First-principles data

Calculations on the reaction Si-O + HCl → Si-Cl + H-O of one molecule with one Si-O bond in PSG with a 1:8 P:Si atomic ratio (modeled as Si32P4O74) (one site picked for a low TS, d(Si–O) = 1.63 Å, CN(attacked Si) = 4 O, CN(leaving O) = 2 Si, θ(Si–O–Si) = 127°, pre-reactive complex) with r²SCAN+rVV10 (remark: the glass is a bond-switching model) yield a distance from the attacked Si to the leaving O of 1.64 Å, a distance from the attacked Si to the molecule's Cl of 3.91 Å, a distance from the molecule's Cl to the transferred H of 1.29 Å and a distance from the leaving O to the transferred H of 1.91 Å. Calculations on TiN(111), with a full layer of O in the places of the next N, after adsorbing 12.9 F per nm² (surface area of 0.93 nm² per cell) with r²SCAN+rVV10 (remark: a rebuilt layer, which a real surface needn't reach) yield a mean Bader charge before the modification (lifted surface Ti bonded to 3 F of the added atoms) of 2.09 e, a mean Bader charge after the modification (lifted surface Ti bonded to 3 F of the added atoms) of 2.42 e, a mean length of the intact back bonds to O before the modification (lifted surface Ti bonded to 3 F of the added atoms) of 1.957 Å and a mean length of the intact back bonds to O after the modification (lifted surface Ti bonded to 3 F of the added atoms) of 2.017 Å. With rev-vdW-DF2, we obtain for Rh(CH2CHCH)(CO)2 adsorbed on Rh(211) a net Bader charge on the adsorbate of -0.38 e, a work function change on adsorption (one adsorbate per 1.07 nm²) of 0.08 eV and a highest harmonic wavenumber of the adsorbate of 3130 cm-1. With PBE0-D3(BJ)//ωB97X-D3(BJ), we obtain for the Co(CO)2(NO)···Si2H6 precursor complex on the gas-phase oxidative-addition pathway to Co(SiH3)2(CO)2(NO) (total electron spin 0) (remark: not checked against measurements; spin-contaminated) an enthalpy at 298 K relative to the separated reactants of -69.4 kJ/mol. With LAK + Landauer transport, we obtain for S substituting for Sc at the Σ11 (113)[1-10] symmetric tilt grain boundary in L12 Al3Sc (0.9 solute atoms per nm²) (remark: the same calculation in r2SCAN missed its lab check on pure metals' clean boundaries; may not be converged) a specific resistance added to the clean boundary's of 0.050 fΩ m², a specific resistance of 1.82 fΩ m², a mean electron reflection probability of 51.0 % and a Landauer conductance per area of 0.2796 ×10¹⁵ S/m². Calculations on a vacuum-separated Hf0.5Zr0.5O2 (001) slab containing 6 cation planes and constructed from the non-centrosymmetric orthorhombic structure (space group Pca2_1) (polar axis c, Hf and Zr in alternate planes, with 1 × (O replaced by NH) on each face per 26 Å² cell, faces named by its polarization as cut) with r²SCAN+rVV10 (remark: not checked against measurements; the film left that phase as it relaxed, and what it became depends on the search) yield a mean bond length of O bound to 4 cations (at the polarization's positive face) of 2.24 Å and a mean Bader charge of O bound to 4 cations (at the polarization's positive face) of -1.38 e. Calculations on an O atom (in O4Ru; bonded to Ru; one of 2 alike) of reacted RuO4 (turned into CH3O4Ru (with CH3 from the slab, on Si)) on amorphous SiO2 with 2.1 OSiMe3 and 2.1 OH per nm² (coverage = 0.69/nm2) with PBEsol ΔSCF on r²SCAN+rVV10 geometries (remark: its lab check passed, but had no case like this; one small patch, and a learned potential made the glass; the surface is metastable, as it has a lower form; other products may be lower) yield a core-level O 1s binding energy (from the vacuum level of the adsorbate-free surface, calibrated to one measured line) of 536.52 eV and a core-level O 1s binding-energy shift (relative to the substrate's own line) of -1.02 eV. With DFT-PBEsol, we obtain for O on N's site in a stack of monoclinic HfO2(001) between TiN(111) electrodes (0.8 Å from the electrode's outer plane at interface 1, at a site bonded to 6 Ti, 6.3×10¹³ per cm²) (remark: one site in one model; the defect moves or rebonds away from this site) a Bader charge of the O atom of -1.33 e. Calculations on one In atom inserted into a silicon-rich a-SiN:H network containing 13% hydrogen (defect charge +1, ensemble average over cells) with r²SCAN+rVV10 on r²SCAN geometries (remark: not checked against measurements; the glass is a bond-switching model; an electronic state is unsure; a lower path may be missing) yield a barrier to migrate 10 Å from its lowest site of 3.31 eV. Calculations on the gas-phase ion-pair formation e⁻ + MoCl4(NCMe) → MoCl4⁻ + MeCN⁺ + e⁻ (NCMe: acetonitrile) with PBE0-D3(BJ)//ωB97X-D3(BJ) (remark: not checked against measurements) yield a thermochemical threshold energy at 0 K of 9.91 eV. With HSE06 on r²SCAN+rVV10 geometries, we obtain for a 5-layer stack of MoS2 in AbA CaC AcA BaB AbA stacking (sites labeled bottom to top, uppercase for anions and lowercase for cations) (remark: not checked against measurements) a mean electrostatic potential at layer 2's atoms minus layer 1's (from the bottom) of 56.3 mV, a mean electrostatic potential at layer 3's atoms minus layer 2's (from the bottom) of 0.9 mV, a mean electrostatic potential at layer 4's atoms minus layer 3's (from the bottom) of 51.0 mV and a mean electrostatic potential at layer 5's atoms minus layer 4's (from the bottom) of -6.8 mV. Calculations on gaseous Si(vinyl) (name: vinylsilicon) with binary-encounter-Bethe (BEB) theory on Hartree-Fock orbitals with an ωB97M-V threshold (remark: not checked against measurements) yield an electron-impact ionization rate coefficient (Maxwellian electrons, kT = 2 eV) of 9.9e-16 m³/s, an electron-impact ionization rate coefficient (Maxwellian electrons, kT = 3 eV) of 4.9e-15 m³/s, an electron-impact ionization rate coefficient (Maxwellian electrons, kT = 5 eV) of 2.1e-14 m³/s and an electron-impact ionization rate coefficient (Maxwellian electrons, kT = 10 eV) of 8.2e-14 m³/s. With HSE06 on r²SCAN geometries, we obtain for a Zn atom (neighbours O at 1.95, 1.96, 2.02 and 2.10 Å; H at 1.86 Å; nearest metal Zn at 2.88 Å; 1.86 Å from the defect) at interstitial H (charge 0; as H on metal; nearest metals Zn at 1.9 Å, Zn at 1.9 Å, Zn at 2.8 Å, Ga at 2.9 Å and Ga at 3.4 Å) in a-Ga-Zn-O (cation ratio Ga:Zn = 1:2) (remark: a learned potential made the glass; the structure isn't a minimum in HSE06; the isotropic part lacks core polarization; this form is never the stable one in HSE06) an isotropic ⁶⁷Zn hyperfine coupling of -36.1 MHz, a principal ⁶⁷Zn hyperfine value (smallest in size) of -22.7 MHz, a principal ⁶⁷Zn hyperfine value (middle in size) of -39.4 MHz and a principal ⁶⁷Zn hyperfine value (largest in size) of -46.3 MHz. With ωB97M-V//ωB97X-D3(BJ), we obtain for gaseous PdI⁺ (triplet, cation of: palladium monoiodide) (remark: the singlet is spin-contaminated, so the true gap is probably about twice this; a ground state's spin is unsure) an electronic energy of the singlet relative to the triplet of 0.07 eV. Calculations on orthorhombic Pt2MgCa2 [Immm] (orientation-averaged, single crystal, diffuse surface scattering (p = 0)) with r²SCAN + a Boltzmann size-effect model (remark: not checked against measurements; its bulk resistivity comes from a calculation that missed its lab check) yield a thin-film resistivity at 295 K (5 nm thick) of 24.6 μΩ cm, a thin-film resistivity at 295 K (10 nm thick) of 17.5 μΩ cm, a thin-film resistivity at 295 K (20 nm thick) of 13.6 μΩ cm and a thin-film resistivity at 295 K (50 nm thick) of 11.1 μΩ cm. With transition-state theory on ωB97M(2)//PBE0-D3(BJ), we obtain for the gas-phase reaction Bi(NEtMe)3 + NH3 → Bi(NH2)(NEtMe)2 + HNEtMe (remark: not checked against measurements; the barrier from the reactants' complex may be much higher) a log10 of the rate per molecule in s⁻¹ under 100 Pa of the co-reactant (200 °C) of -4.9, a log10 of the rate per molecule in s⁻¹ under 100 Pa of the co-reactant (300 °C) of -3.6 and a log10 of the rate per molecule in s⁻¹ under 100 Pa of the co-reactant (400 °C) of -2.7. With HSE06 ΔSCF on r²SCAN geometries, we obtain for an In atom (neighbours O at 2.07, 2.09, 2.10 and 2.23 Å; H at 1.95 Å; nearest metal In at 3.11 Å; 1.95 Å from the defect) at interstitial H (charge -1; as H on metal; nearest metals In at 2.0 Å, In at 2.0 Å, Zn at 2.8 Å, In at 2.9 Å and In at 3.8 Å) in a-In-Zn-O (cation ratio In:Zn = 1:1) (remark: not checked against measurements; a learned potential made the glass; usually not the lowest form at this charge; without the cell's charged background, about 0.2 eV higher per unit of positive charge) a core-level In 3d binding-energy shift (relative to its element's mean in the defect-free film) of -0.07 eV. Calculations on the Mo(110)/w-Al0.67Sc0.33N(0001)/Mo(110) capacitor in short circuit (abrupt-interface single-domain slab with 8 cation planes, minority cations forming ordered zigzag chains, film lattice imposed in plane on bcc Mo) with TASK on r²SCAN+rVV10 geometries (remark: not checked against measurements) yield an out-of-plane electric field in the film (negative if it opposes the polarization) of 2.3 MV/cm. With collision-limit rate theory on ωB97M-V//ωB97X-D3(BJ), we obtain for the homogeneous gas-phase protolytic reaction between InF3 and CH3OH producing In(CH3O)F2 and HF (remark: this method missed its lab check on rates; no saddle was found, and the real rate may be far lower) a log10 of an upper bound on the reaction probability per collision (100 °C, high-pressure limit) of -3.4, a log10 of an upper bound on the reaction probability per collision (200 °C, high-pressure limit) of -2.8, a log10 of an upper bound on the reaction probability per collision (300 °C, high-pressure limit) of -2.3 and a log10 of an upper bound on the reaction probability per collision (400 °C, high-pressure limit) of -2.0. With r²SCAN+rVV10, we obtain for a free-standing (110) slab of monoclinic (P21/c) ZrO2 with 8 cation layers (2 H2O adsorbed on each surface per 39 Å² cell) (remark: not checked against measurements) a spacing between cation layers 1 and 2 (counted from the surface, mean of both faces) of 1.423 Å, a spacing between cation layers 2 and 3 (counted from the surface, mean of both faces) of 2.173 Å, a spacing between cation layers 3 and 4 (counted from the surface, mean of both faces) of 1.491 Å and a spacing between cation layers 4 and 5 (counted from the surface, mean of both faces) of 2.143 Å. With rev-vdW-DF2, we obtain for AlH(CH3)F(ads) → AlHF(ads) + CH3(ads) on Al3Ta(110) with Al termination (remark: this method puts whole depositions too far uphill) a reaction energy (each species adsorbed separately) of 0.76 eV. Calculations on an interstitial carbon atom in wurtzite AlN [P6_3mc] (spin state with total moment 1 μB for defect charge +1 and 2 μB for defect charge 0) with DD-r²SCAN (remark: the spin is unsure; such values missed their lab check) yield a vertical emission energy if radiative (electron capture at charge +1) of 2.35 eV, a vertical photoionization energy (electron release from charge 0) of 4.57 eV, a vertical emission energy if radiative (hole capture at charge 0) of 2.08 eV and a vertical photoionization energy (hole release from charge +1) of 4.30 eV. Calculations on gaseous WCp⁻ (triplet, anion of: (cyclopentadienyl)tungsten) with B2GP-PLYP-D3(BJ)//ωB97X-D3(BJ) (remark: the singlet is spin-contaminated, so the true gap is probably about twice this; a ground state's spin is unsure; spin-contaminated) yield an electronic energy of the singlet relative to the triplet of -0.04 eV. Calculations on the 180° domain wall on (100) in polar orthorhombic (Pca21) HfO2 (with the tetragonal pattern kept and the polar layers in register) with LDA on r²SCAN+rVV10 geometries (remark: not checked against measurements) yield a wall energy of 266.5 mJ/m² and a barrier for the whole wall to move one step (with oxygen crossing the cation plane) of 918.3 mJ/m². With DFT-r2SCAN, we obtain for O diffusion along the Σ13 (431)[-111] symmetric tilt grain boundary in bcc Mo (remark: this method missed its lab check) an activation energy including any defect formation (along [-111]) of 0.83 eV and an activation energy including any defect formation (along [2-57]) of 1.37 eV. With scalar-relativistic Hartree-Fock, we obtain for an isolated neutral O–Ar atom pair (most stable electronic state found, E = 0 for the dissociated atoms) (remark: not checked against measurements) an interaction energy (0.8 Å apart) of 76.05 eV, an interaction energy (0.9 Å apart) of 43.65 eV, an interaction energy (1 Å apart) of 25.66 eV, an interaction energy (1.1 Å apart) of 15.72 eV, an interaction energy (1.2 Å apart) of 10.27 eV and an interaction energy (1.3 Å apart) of 7.325 eV. With DFT-r2SCAN, we obtain for Ge migration by the vacancy mechanism in Al [Fm-3m] (path: the lowest for long-range travel, on Al's site, paired with a vacancy of Al) (remark: the same calculation in PBEsol missed its lab check) a lowest principal value of the saddle's elastic dipole less the ground state's orientation average (positive if it expands the crystal) of 0.6 eV, a middle principal value of the saddle's elastic dipole less the ground state's orientation average (positive if it expands the crystal) of 1.0 eV and a highest principal value of the saddle's elastic dipole less the ground state's orientation average (positive if it expands the crystal) of 5.1 eV. Calculations on the decomposition of surface-bound WO2(C2H5)Cl to surface-bound WO2(C2H4)Cl and hydrogen adatom on W(110) with rev-vdW-DF2 yield a C-H distance in the transition state (breaking bond) of 1.58 Å, a magnitude of the transition state's imaginary frequency (rigid slab) of 1097 cm-1, a net Bader charge on the adsorbate in the transition state of -2.23 e and a zero-point correction to the forward barrier of -0.20 eV. With r²SCAN with a full core hole, we obtain for the mean spectrum of 8 random O atoms in amorphous In-Ga-Zn oxide (In:Ga:Zn = 1:3:2) (defect-free, quenched sample 2, 1 eV broadening, energy scale calibrated to ZnO's measured peak) (remark: not checked against measurements; a learned potential made the glass) a peak cross-section of the O K-edge absorption (the only peak) of 1.06 Mb. With HSE06 ΔSCF on r²SCAN+rVV10 geometries, we obtain for a C atom (in C6H17N2OZr; bonded to 2 H, N and C; one of 2 alike) of the adsorbed product of the step O-Zr(NEtMe)3* + H2O → O-Zr(NEtMe)2(OH)* + HNEtMe (earlier: Zr(NEtMe)4 binds at O-H and loses NEtMe as HNEtMe) on amorphous InGaZnO4 with 6.9 OH per nm² (coverage 0.86 per nm²) (remark: its lab check passed, but had no case like this; one small patch, and a learned potential made the glass; the surface is metastable, as it has a lower form; the product may have lower forms) a core-level C 1s binding energy (from the vacuum level of the adsorbate-free surface, calibrated to one measured line) of 290.61 eV. Calculations on the gas-phase reaction TaCl4(NEt2) → TaHCl4 + EtN=CHMe with transition-state theory on r²SCAN-D4//PBE0-D3(BJ) (remark: not checked against measurements; the saddle lies below the separated products) yield a log10 of the high-pressure rate constant in s⁻¹ (200 °C) of -6.4, a log10 of the high-pressure rate constant in s⁻¹ (300 °C) of -3.0 and a log10 of the high-pressure rate constant in s⁻¹ (400 °C) of -0.5. Calculations on antisite disorder in Al3Nb [I4/mmm] (D022 structure, long-range order parameter 0.00, where 1 is ordered and 0 random, atoms at rest, averaged over directions) with LDA + Kubo-Greenwood on PBEsol geometries (remark: not checked against measurements; a cell changed shape, which a film might not allow) yield a residual resistivity of 127 μΩ cm.